Relaxed structures from a DFT study of interstitial C near the interface of amorphous Al2O3 on amorphous InGaZn4O7

They can include metastable forms and reference structures, such as a clean host or a free molecule. Learned potentials proposed many of the starting structures, and made any amorphous part.

A periodic cell (Al52CGa11In11O155Zn44, charge +3, net moment 1 μB), relaxed in r2SCAN:
274
Lattice="11 0 0 0 11 0 0 0 25.5228" pbc="T T T"
Al 3.55 1.322 0.002
Zn 0.589 1.298 0.133
O 5.516 3.479 0.109
Zn 4.969 9.264 0.227
Zn 3.614 4.122 0.255
Al 10.59 4.526 0.321
Ga 6.546 0.706 0.42
O 8.637 7.986 0.361
O 6.881 9.848 0.548
Zn 10.777 7.905 0.611
O 3.256 8.738 0.693
O 3.087 5.655 1.272
Zn 8.851 1.708 1.452
O 6.307 6.588 1.492
O 3.983 1.852 1.628
O 10.635 1.404 1.881
O 6.992 1.454 2.046
O 10.835 4.45 2.079
In 7.918 8.902 2.124
O 7.556 4.916 2.301
C 7.195 6.154 2.346
O 0.856 7.66 2.262
In 5.715 3.151 2.403
Zn 1.332 5.749 2.375
Zn 4.315 6.385 2.553
Zn 2.48 8.821 2.554
O 9.714 9.423 3.013
Zn 0.116 10.845 2.974
Ga 3.142 1.155 3.133
O 7.752 6.963 3.145
O 2.067 10.649 3.11
Zn 0.296 2.861 3.16
O 4.856 4.768 3.483
O 3.97 7.954 3.61
O 2.115 2.572 3.734
O 7.012 9.889 3.66
Zn 10.622 7.731 3.832
Zn 6.699 0.913 4.056
O 4.714 1.429 4.107
In 8.698 4.397 4.149
O 7.071 2.946 4.232
O 1.982 5.593 4.36
Zn 5.535 8.873 4.506
Ga 8.861 10.103 4.694
In 3.253 3.92 4.822
O 9.888 6.142 4.812
O 10.47 0.186 4.851
O 10.313 3.265 4.86
Zn 5.714 5.742 5.1
Zn 2.687 7.396 5.109
O 0.979 8.367 5.1
Zn 1.073 10.291 5.515
O 7.91 0.416 5.579
O 6.358 7.459 5.646
O 9.118 8.553 5.617
In 0.411 4.955 5.716
O 7.562 5.181 5.73
Zn 4.377 0.595 5.811
Zn 9.593 1.619 6.047
Ga 8.158 6.966 6.026
O 5.165 9.866 6.101
O 2.549 0.3 6.235
O 4.704 4.47 6.176
In 6.602 3.263 6.367
O 1.88 3.674 6.639
O 3.38 7.807 6.865
In 10.761 8.037 6.92
Zn 6.732 10.811 7.011
O 5.564 1.496 7.104
Zn 1.642 1.717 7.072
O 8.339 2.505 7.287
Zn 5.412 8.251 7.342
O 0.637 6.189 7.449
O 0.848 9.643 7.53
Zn 2.897 9.648 7.505
O 10.842 1.561 7.65
O 8.922 7.135 7.784
Zn 4.717 5.061 8.074
Zn 2.448 6.83 8.229
O 6.253 3.987 8.382
O 6.736 9.527 8.431
Ga 1.993 3.903 8.532
Zn 4.338 1.28 8.631
Zn 9.812 2.94 8.627
O 5.624 6.731 8.553
Zn 0.114 10.97 8.736
O 2.648 2.202 8.895
Zn 7.114 2.327 8.9
Zn 7.252 5.592 9.042
Zn 10.252 5.774 8.988
O 3.921 10.383 8.956
O 3.13 5.18 9.16
O 0.421 4.054 9.428
O 8.814 4.533 9.387
In 8.348 8.588 9.395
O 9.588 10.221 9.705
O 2.319 7.84 9.803
O 5.781 1.373 10.003
Zn 5.699 10.249 10.118
O 8.669 2.079 10.154
O 1.215 0.043 10.332
O 10.429 7.218 10.258
Zn 5.501 7.289 10.408
O 7.514 7.049 10.5
In 2.869 9.66 10.728
Ga 8.613 0.397 10.868
In 2.209 1.76 11.012
Ga 1.084 7.322 11.041
Ga 8.464 3.714 11.166
O 7.315 10.183 11.228
Zn 3.466 5.132 11.258
O 4.769 8.855 11.259
Ga 5.457 2.499 11.417
O 6.635 3.938 11.352
Zn 0.441 4.428 11.406
O 3.757 3.221 11.547
Zn 10.841 10.061 11.488
O 3.559 0.361 11.806
Zn 9.003 6.931 11.789
O 9.648 4.978 11.865
O 4.935 6.154 11.949
O 1.711 5.821 12.026
O 1.225 8.846 12.062
O 0.737 2.683 12.162
O 9.751 0.419 12.291
O 9.422 8.64 12.649
Zn 6.465 5.331 12.773
O 8.462 2.677 12.902
Zn 4.716 7.842 12.99
Zn 7.765 9.552 13.026
O 5.681 1.615 13.125
Ga 10.195 2.021 13.167
Al 4.155 0.544 13.425
O 7.992 6.217 13.63
Zn 0.018 8.574 13.699
Zn 9.659 5.287 13.822
O 2.998 7.532 13.876
Zn 4.305 3.291 14.017
Al 1.99 6.083 14.008
Ga 7.11 2.45 14.116
Zn 1.594 2.688 14.142
O 6.316 8.279 14.106
O 2.72 4.447 14.21
O 0.207 6.66 14.222
O 3.224 1.68 14.291
O 6.161 4.085 14.325
O 4.212 9.971 14.303
O 0.243 1.254 14.418
O 10.52 3.719 14.371
O 7.19 10.587 14.58
O 1.224 9.612 14.846
Al 2.847 8.921 14.931
Al 7.545 7.291 14.979
Al 5.759 9.722 15.22
Al 0.347 10.989 15.541
O 7.762 1.865 15.753
O 9.002 7.83 15.826
Al 8.1 0.159 15.94
O 9.692 10.419 15.935
O 4.358 5.721 16.017
O 1.812 6.01 15.983
Al 0.166 6.685 16.046
Al 10.726 3.77 16.088
Al 2.955 4.45 16.117
Al 5.863 4.746 16.053
O 1.47 3.27 16.239
O 4.562 3.256 16.15
O 6.889 6.325 16.298
O 5.29 0.149 16.497
O 10.045 5.409 16.559
O 3.172 8.415 16.585
O 6.252 8.84 16.689
Al 9.705 8.957 16.935
O 7.327 4.106 16.979
O 0.858 0.497 17.069
Al 4.788 1.763 17.067
O 0.292 8.166 17.05
O 9.829 2.823 17.193
Al 3.49 6.508 17.399
Al 1.557 1.98 17.465
Al 7.924 2.509 17.503
Al 8.43 5.402 17.461
O 7.678 10.946 17.679
Al 6.394 7.451 17.833
Al 1.876 8.631 17.779
O 3.219 1.528 17.9
O 3.054 4.736 17.905
Al 6.005 10.203 17.907
O 6.107 2.284 18.215
O 4.981 6.582 18.49
O 7.756 6.604 18.632
O 2.372 7.194 18.616
O 9.414 9.355 18.647
O 2.098 9.994 18.828
O 1.034 2.895 18.892
O 8.767 1.837 19.037
Al 10.137 3.037 19.029
O 9.081 4.503 19.014
O 5.988 8.825 19.102
O 4.951 0.071 19.215
Al 8.869 0.074 19.166
Al 3.196 0.313 19.19
Al 2.412 4.113 19.371
Al 5.641 3.103 19.687
O 1.128 5.248 20.021
Al 9.879 8.338 20.007
O 3.832 3.12 20.065
O 6.385 4.676 20.074
Al 8.161 5.529 20.12
Al 5.152 5.94 20.125
O 0.615 8.35 20.178
O 10.575 0.163 20.296
Al 1.954 6.927 20.305
Al 1.076 10.073 20.388
O 9.447 6.753 20.514
Al 4.966 8.657 20.538
O 7.662 10.875 20.488
Al 5.994 0.351 20.651
O 3.547 5.629 20.715
O 2.35 0.373 20.779
O 10.456 3.02 20.907
O 3.236 8.345 20.96
O 5.754 2.024 21.104
O 5.784 7.203 21.287
Al 0.525 4.344 21.365
O 9.098 8.971 21.502
Al 10.685 1.411 21.612
O 5.236 10.043 21.576
Al 4.102 2.609 21.794
O 8.241 5.473 22.044
O 2.111 3.719 22.053
O 1.724 6.624 22.132
Al 8.352 10.488 22.098
Al 8.953 7.217 22.187
O 0.872 9.954 22.385
O 9.178 1.107 22.461
Al 3.175 5.3 22.491
Al 2.253 0.274 22.565
Al 2.77 8.12 22.677
O 3.857 1.139 22.793
O 4.582 4.016 22.806
O 0.979 1.561 22.917
O 10.745 4.753 22.918
O 6.801 0.263 23.065
Al 5.814 7.21 23.114
Al 8.961 4.372 23.169
Al 5.004 10.63 23.249
O 7.472 3.283 23.33
O 4.022 6.9 23.294
O 10.354 7.485 23.27
O 7.661 7.562 23.435
Al 7.878 1.592 23.514
Al 10.607 9.251 23.49
O 3.2 9.819 23.467
Al 0.713 6.341 23.692
Al 1.525 3.261 23.755
O 8.941 9.911 23.776
Al 5.92 4.021 23.969
O 5.773 8.904 23.997
O 2.185 5.103 24.095
O 6.105 5.748 24.181
O 1.799 7.868 24.225
Al 7.646 9.025 24.541
O 2.854 2.704 24.791
O 0.244 3.096 25.046
O 8.993 4.622 24.982
Al 2.072 9.51 25.022
O 4.958 0.323 25.068
O 8.094 1.396 25.233
In 7.773 6.214 25.245
Zn 3.064 6.727 25.184
O 0.248 9.565 25.164
O 0.166 6.12 25.434
O 2.172 0.24 25.514

A periodic cell (Al52CGa11In11O155Zn44, charge +4), relaxed in r2SCAN:
274
Lattice="11 0 0 0 11 0 0 0 25.5228" pbc="T T T"
Al 3.559 1.312 0.042
O 2.188 0.221 0.068
Zn 0.588 1.258 0.11
O 5.512 3.523 0.127
Zn 3.591 4.177 0.167
Zn 4.965 9.275 0.207
Al 10.608 4.507 0.317
Ga 6.541 0.696 0.447
O 8.64 7.985 0.362
Zn 10.793 7.922 0.554
O 6.876 9.843 0.57
O 3.267 8.737 0.693
O 3.089 5.668 1.268
Zn 8.873 1.646 1.437
O 6.334 6.564 1.469
O 4.069 1.801 1.658
O 10.64 1.382 1.888
O 7.018 1.46 2.065
O 10.855 4.423 2.068
In 7.904 8.866 2.131
O 0.868 7.681 2.223
O 7.574 4.889 2.29
C 7.206 6.127 2.328
In 5.761 3.188 2.352
Zn 1.318 5.761 2.353
Zn 2.48 8.832 2.541
Zn 4.277 6.379 2.574
O 9.701 9.424 2.994
Zn 0.126 10.826 2.986
Ga 3.172 1.149 3.149
O 7.752 6.928 3.146
O 2.081 10.653 3.132
Zn 0.306 2.85 3.153
O 4.881 4.763 3.459
O 3.965 7.961 3.604
O 6.998 9.881 3.649
O 2.132 2.575 3.702
Zn 10.623 7.725 3.787
Zn 6.683 0.941 4.076
O 4.707 1.466 4.173
O 7.095 2.987 4.232
In 8.728 4.446 4.161
O 2.055 5.585 4.332
Zn 5.504 8.899 4.505
O 10.034 6.065 4.652
Ga 8.839 10.077 4.681
O 10.451 0.153 4.849
O 10.309 3.231 4.843
In 3.288 3.887 4.806
Zn 5.722 5.724 5.069
Zn 2.676 7.398 5.107
O 0.961 8.357 5.079
O 9.076 8.473 5.541
Zn 1.059 10.274 5.518
O 7.904 0.404 5.564
In 0.458 4.931 5.671
O 7.592 5.249 5.732
O 6.244 7.461 5.659
Zn 4.354 0.6 5.865
Zn 9.591 1.612 6.034
Ga 7.999 7.047 6.142
O 5.178 9.889 6.098
O 2.525 0.284 6.245
O 4.722 4.461 6.158
In 6.619 3.281 6.366
O 1.899 3.661 6.616
O 3.335 7.829 6.866
In 10.718 8.006 6.881
Zn 6.735 10.827 7.024
O 5.576 1.512 7.117
Zn 1.633 1.707 7.086
O 8.338 2.505 7.273
O 0.602 6.169 7.416
Zn 5.333 8.303 7.379
O 0.78 9.626 7.51
O 10.83 1.557 7.64
Zn 2.808 9.643 7.557
O 8.882 7.189 7.805
Zn 4.724 5.08 8.062
Zn 2.41 6.82 8.218
O 6.259 4.005 8.372
O 6.726 9.537 8.434
Ga 2.001 3.895 8.521
O 5.62 6.752 8.542
Zn 4.339 1.27 8.644
Zn 9.808 2.936 8.623
Zn 0.093 10.966 8.733
O 2.646 2.192 8.874
Zn 7.104 2.336 8.898
O 3.912 10.371 8.946
Zn 10.257 5.763 8.999
O 3.127 5.187 9.129
Zn 7.244 5.59 9.085
O 0.428 4.048 9.413
O 8.817 4.529 9.377
In 8.322 8.613 9.453
O 9.582 10.232 9.71
O 2.295 7.856 9.775
O 5.782 1.368 10.006
O 8.66 2.078 10.144
Zn 5.691 10.254 10.134
O 1.216 0.038 10.315
O 10.421 7.214 10.252
Zn 5.486 7.282 10.407
O 7.502 7.038 10.514
In 2.866 9.653 10.739
Ga 8.608 0.404 10.876
In 2.204 1.753 11.007
Ga 1.077 7.323 11.032
Ga 8.465 3.706 11.169
O 7.328 10.157 11.216
O 6.634 3.942 11.336
Zn 3.462 5.125 11.267
O 4.766 8.851 11.258
Ga 5.453 2.503 11.417
Zn 0.446 4.42 11.402
O 3.748 3.216 11.5
Zn 10.841 10.065 11.49
O 3.562 0.358 11.799
Zn 9.005 6.919 11.798
O 9.652 4.967 11.858
O 4.933 6.149 11.947
O 1.71 5.821 12.008
O 1.226 8.845 12.055
O 0.735 2.677 12.156
O 9.748 0.419 12.293
O 9.428 8.638 12.636
Zn 6.466 5.328 12.773
O 8.457 2.667 12.891
Zn 4.725 7.836 12.997
Zn 7.775 9.547 13.031
O 5.68 1.615 13.118
Ga 10.195 2.019 13.175
Al 4.158 0.537 13.422
O 8 6.213 13.622
Zn 0.02 8.567 13.696
Zn 9.663 5.274 13.821
O 3 7.526 13.867
Zn 4.315 3.281 14.044
Al 1.99 6.079 14.008
Ga 7.113 2.444 14.116
Zn 1.598 2.678 14.139
O 6.33 8.278 14.103
O 2.722 4.439 14.197
O 0.204 6.651 14.208
O 3.229 1.674 14.286
O 6.17 4.082 14.323
O 4.218 9.964 14.301
O 0.253 1.238 14.41
O 10.508 3.697 14.371
O 7.196 10.591 14.575
O 1.228 9.597 14.845
Al 2.853 8.91 14.931
Al 7.559 7.286 14.977
Al 5.769 9.721 15.219
Al 0.352 10.975 15.539
O 7.768 1.863 15.752
O 9.027 7.813 15.825
Al 8.108 0.157 15.939
O 9.696 10.408 15.937
O 4.36 5.715 16.008
O 1.804 6.003 15.967
Al 0.157 6.684 16.036
O 4.57 3.252 16.149
Al 10.724 3.756 16.089
Al 2.949 4.453 16.108
Al 5.871 4.746 16.053
O 1.47 3.261 16.232
O 6.891 6.321 16.288
O 5.299 0.145 16.497
O 10.049 5.395 16.552
O 3.182 8.399 16.584
O 6.282 8.842 16.685
Al 9.714 8.948 16.944
O 7.335 4.103 16.987
O 0.866 0.482 17.065
Al 4.798 1.761 17.067
O 0.3 8.155 17.059
O 9.829 2.813 17.202
Al 3.508 6.503 17.398
Al 1.562 1.967 17.456
Al 7.924 2.499 17.508
Al 8.444 5.394 17.463
O 7.689 10.959 17.685
Al 6.404 7.445 17.825
Al 1.888 8.616 17.784
O 3.228 1.531 17.899
O 3.054 4.734 17.892
Al 6.018 10.201 17.906
O 6.112 2.285 18.219
O 4.998 6.565 18.485
O 7.759 6.594 18.621
O 2.397 7.185 18.622
O 9.423 9.361 18.658
O 2.125 9.986 18.824
O 1.038 2.886 18.883
Al 10.142 3.037 19.035
O 9.109 4.517 19.027
O 8.765 1.843 19.06
O 5.986 8.819 19.096
O 4.971 0.073 19.214
Al 8.88 0.079 19.17
Al 3.216 0.311 19.181
Al 2.409 4.089 19.342
Al 5.653 3.111 19.69
O 1.161 5.233 20.037
Al 9.915 8.373 20.026
O 3.842 3.141 20.063
O 6.404 4.68 20.09
Al 8.167 5.539 20.118
Al 5.172 5.947 20.128
O 0.646 8.34 20.172
O 10.601 0.162 20.294
Al 1.992 6.913 20.314
Al 1.11 10.067 20.381
O 9.397 6.814 20.512
Al 4.973 8.665 20.539
O 7.679 10.844 20.502
Al 6.011 0.354 20.651
O 3.576 5.654 20.744
O 2.373 0.382 20.769
O 10.48 3.017 20.917
O 3.246 8.352 20.972
O 5.758 2.027 21.103
O 5.804 7.215 21.288
Al 0.566 4.324 21.377
Al 10.698 1.404 21.609
O 9.244 9.022 21.584
O 5.244 10.05 21.579
Al 4.099 2.62 21.793
O 2.148 3.697 22.074
O 8.295 5.463 22.056
Al 8.363 10.501 22.119
O 1.739 6.613 22.15
Al 8.977 7.21 22.202
O 0.919 9.929 22.364
Al 2.276 0.269 22.549
O 9.193 1.117 22.473
Al 3.201 5.304 22.505
Al 2.768 8.13 22.683
O 3.866 1.146 22.794
O 4.598 4.013 22.826
O 0.991 1.538 22.926
O 10.794 4.723 22.942
O 6.805 0.279 23.063
Al 5.824 7.224 23.108
Al 9 4.351 23.171
Al 5.012 10.652 23.244
O 7.49 3.286 23.345
O 4.035 6.917 23.311
O 10.366 7.459 23.301
O 7.676 7.581 23.421
Al 10.583 9.252 23.415
Al 7.884 1.595 23.522
O 3.212 9.829 23.486
Al 0.742 6.331 23.712
Al 1.529 3.232 23.76
O 8.93 9.936 23.808
Al 5.942 4.03 23.973
O 5.79 8.913 24.002
O 2.227 5.088 24.12
O 6.128 5.759 24.168
O 1.809 7.864 24.241
Al 7.646 9.033 24.55
O 2.843 2.677 24.828
O 0.238 3.063 25.047
O 9.013 4.619 24.986
Al 2.07 9.517 25.016
O 4.969 0.331 25.071
O 0.246 9.589 25.107
O 8.076 1.398 25.247
In 7.805 6.221 25.21
Zn 3.106 6.772 25.199
O 0.191 6.105 25.453

A periodic cell (Al52CGa11In11O155Zn44, charge +2), relaxed in r2SCAN:
274
Lattice="11 0 0 0 11 0 0 0 25.5228" pbc="T T T"
Al 3.593 1.367 0.042
O 5.441 3.419 0.03
Zn 3.537 4.206 0.1
Zn 0.569 1.266 0.262
Al 10.731 4.473 0.295
Zn 5.051 9.286 0.297
Ga 6.666 0.695 0.413
O 8.653 7.94 0.361
Zn 10.819 7.891 0.574
O 6.978 9.855 0.555
O 3.307 8.783 0.711
O 3.157 5.713 1.22
Zn 8.741 2.235 1.629
O 6.977 5.266 1.609
O 3.842 1.967 1.687
O 10.557 1.441 1.906
O 6.823 1.466 2.038
O 0.161 4.381 2
O 6.077 7.287 1.951
In 5.582 3.206 2.235
C 7.013 6.407 2.205
O 0.895 7.651 2.212
In 7.944 8.863 2.151
Zn 1.439 5.768 2.355
Zn 4.268 6.486 2.584
Zn 2.454 8.89 2.58
O 8.006 6.749 2.915
O 1.869 10.671 2.987
Zn 10.946 10.889 2.991
Ga 3.062 1.063 3.134
O 9.699 9.355 3.115
Zn 0.324 2.837 3.197
O 4.723 4.781 3.413
O 3.853 8 3.681
O 7.05 9.796 3.702
In 8.473 3.872 3.767
Zn 10.708 7.74 3.759
O 4.579 0.493 3.939
O 2.139 2.481 3.907
Zn 6.524 0.804 3.954
O 6.521 2.818 4.231
O 1.884 5.616 4.399
Zn 5.503 8.842 4.487
Ga 8.764 10.085 4.771
O 10.386 0.182 4.901
O 10.277 3.267 4.88
In 3.175 3.991 4.859
Zn 5.779 5.592 4.929
O 9.964 6.474 5.079
O 0.991 8.452 5.053
Zn 2.642 7.411 5.154
O 7.654 5.001 5.39
O 7.814 0.505 5.507
O 6.373 7.307 5.512
Zn 0.978 10.321 5.579
In 0.269 4.925 5.716
Zn 4.303 0.39 5.813
Ga 8.182 6.845 5.875
O 8.878 8.707 5.947
Zn 9.542 1.621 6.056
O 4.669 4.519 6.153
O 5.25 9.738 6.167
O 2.484 0.227 6.347
In 6.538 3.209 6.338
O 1.816 3.676 6.654
In 10.697 7.935 6.757
O 3.324 7.786 6.906
O 5.44 1.461 7.016
Zn 6.74 10.823 6.994
Zn 1.607 1.723 7.075
O 8.28 2.474 7.304
Zn 5.401 8.185 7.293
O 0.607 6.149 7.468
O 0.732 9.525 7.562
Zn 2.769 9.577 7.618
O 10.805 1.519 7.668
O 8.779 6.886 7.75
Zn 4.716 5.106 8.039
Zn 2.377 6.799 8.245
O 6.272 4.039 8.307
Ga 1.985 3.9 8.531
O 5.63 6.758 8.537
O 6.778 9.608 8.487
Zn 4.302 1.235 8.587
Zn 9.791 2.892 8.646
Zn 0.048 10.903 8.732
O 2.631 2.196 8.889
Zn 7.093 2.388 8.926
Zn 7.337 5.647 8.889
Zn 10.255 5.723 8.985
O 3.898 10.353 8.977
O 3.137 5.166 9.156
In 8.394 8.516 9.193
O 8.807 4.488 9.402
O 0.424 4.023 9.452
O 2.337 7.821 9.823
O 9.53 10.17 9.759
O 5.734 1.412 9.957
Zn 5.722 10.244 10.117
O 8.653 2.061 10.171
O 10.431 7.196 10.231
O 1.205 0.011 10.303
O 7.54 7.091 10.446
Zn 5.543 7.295 10.4
In 2.877 9.645 10.756
Ga 8.576 0.386 10.905
In 2.19 1.741 10.98
Ga 1.077 7.309 11.035
Ga 8.457 3.71 11.168
Zn 3.479 5.123 11.243
O 4.78 8.843 11.268
Ga 5.434 2.48 11.414
O 6.628 3.906 11.372
Zn 0.437 4.418 11.417
O 7.174 10.391 11.408
Zn 10.821 10.031 11.457
O 3.737 3.21 11.556
Zn 8.994 6.954 11.749
O 3.525 0.36 11.836
O 9.641 4.985 11.86
O 4.952 6.147 11.936
O 1.713 5.812 12.028
O 1.207 8.83 12.063
O 0.752 2.674 12.17
O 9.784 0.418 12.28
O 9.402 8.639 12.66
Zn 6.471 5.318 12.771
O 8.481 2.678 12.92
Zn 4.733 7.83 12.985
Zn 7.747 9.553 13.041
O 5.659 1.635 13.15
Ga 10.209 2.009 13.16
Al 4.145 0.547 13.445
O 7.993 6.221 13.627
Zn 0.008 8.587 13.698
Zn 9.665 5.3 13.809
O 3.007 7.533 13.869
Zn 4.321 3.28 14.022
Al 1.997 6.083 13.994
Ga 7.12 2.445 14.12
Zn 1.609 2.696 14.132
O 6.314 8.277 14.128
O 2.747 4.453 14.209
O 0.216 6.675 14.219
O 3.226 1.675 14.338
O 6.185 4.087 14.337
O 4.218 9.977 14.322
O 0.238 1.277 14.446
O 10.557 3.749 14.364
O 7.198 10.58 14.619
O 1.232 9.618 14.847
Al 2.854 8.918 14.927
Al 7.56 7.293 14.978
Al 5.763 9.721 15.242
Al 0.366 10.998 15.551
O 7.778 1.864 15.765
O 9.012 7.843 15.833
Al 8.117 0.158 15.962
O 4.385 5.731 16.019
O 1.824 6.008 15.97
Al 0.186 6.689 16.039
O 9.714 10.428 15.959
Al 10.754 3.78 16.08
Al 2.974 4.465 16.112
Al 5.888 4.751 16.056
O 1.497 3.28 16.244
O 4.589 3.265 16.161
O 6.917 6.328 16.306
O 5.305 0.148 16.524
O 10.067 5.417 16.56
O 3.187 8.409 16.58
O 6.251 8.838 16.712
Al 9.726 8.958 16.948
O 7.353 4.112 16.99
O 0.892 0.508 17.073
Al 4.817 1.771 17.072
O 0.312 8.163 17.056
O 9.857 2.837 17.19
Al 3.534 6.515 17.41
Al 1.594 1.989 17.467
Al 7.955 2.516 17.504
Al 8.459 5.408 17.463
O 7.7 10.938 17.702
Al 6.431 7.453 17.846
Al 1.899 8.626 17.781
O 3.254 1.533 17.913
O 3.08 4.75 17.901
Al 6.03 10.2 17.929
O 6.141 2.284 18.219
O 5.022 6.582 18.499
O 7.794 6.607 18.635
O 2.415 7.202 18.622
O 9.447 9.362 18.661
O 2.127 9.994 18.82
O 1.07 2.906 18.896
O 8.804 1.839 19.033
Al 10.171 3.044 19.026
O 9.12 4.512 19.018
O 6.042 8.824 19.132
O 4.986 0.06 19.244
Al 8.899 0.077 19.185
Al 3.233 0.303 19.186
Al 2.455 4.123 19.371
Al 5.688 3.116 19.687
O 1.173 5.261 20.024
Al 9.922 8.362 20.029
O 3.883 3.141 20.057
O 6.432 4.688 20.076
Al 8.204 5.538 20.127
Al 5.2 5.954 20.141
O 0.66 8.352 20.183
O 10.617 0.163 20.297
Al 2.01 6.934 20.315
Al 1.123 10.074 20.396
O 9.47 6.779 20.515
O 7.709 10.9 20.527
Al 5.037 8.67 20.581
Al 6.034 0.366 20.671
O 3.588 5.652 20.714
O 2.405 0.359 20.771
O 10.485 3.023 20.906
O 3.299 8.368 20.972
O 5.804 2.042 21.101
O 5.839 7.2 21.316
Al 0.577 4.336 21.353
O 9.154 8.996 21.528
Al 10.72 1.409 21.606
O 5.333 10.048 21.626
Al 4.151 2.626 21.79
O 2.17 3.721 22.032
O 8.307 5.46 22.045
O 1.788 6.64 22.141
Al 8.385 10.506 22.147
Al 9.002 7.22 22.198
O 0.936 9.943 22.383
O 9.238 1.115 22.505
Al 3.223 5.314 22.493
Al 2.322 0.272 22.559
Al 2.824 8.144 22.689
O 3.928 1.137 22.76
O 1.042 1.553 22.85
O 4.644 4.054 22.772
O 10.813 4.756 22.898
Al 9.038 4.341 23.146
O 6.866 0.297 23.151
Al 5.879 7.208 23.156
O 7.52 3.285 23.332
O 4.081 6.915 23.309
O 10.416 7.489 23.261
Al 5.064 10.653 23.299
O 7.719 7.543 23.441
Al 10.656 9.257 23.488
O 3.26 9.836 23.479
Al 7.971 1.611 23.61
Al 1.566 3.184 23.707
Al 0.776 6.343 23.693
O 8.983 9.902 23.805
Al 5.96 4.023 23.959
O 5.832 8.896 24.042
O 2.247 5.101 24.093
O 6.171 5.749 24.242
O 1.853 7.889 24.234
Al 7.702 8.988 24.573
O 2.93 2.684 24.696
O 0.319 3.033 24.998
O 9.116 4.535 24.959
Al 2.121 9.548 25.041
O 5.003 0.339 25.125
Zn 3.172 6.838 25.198
O 0.291 9.568 25.165
O 8.199 1.499 25.335
In 7.913 6.117 25.255
O 0.186 6.111 25.402
O 2.204 0.282 25.501
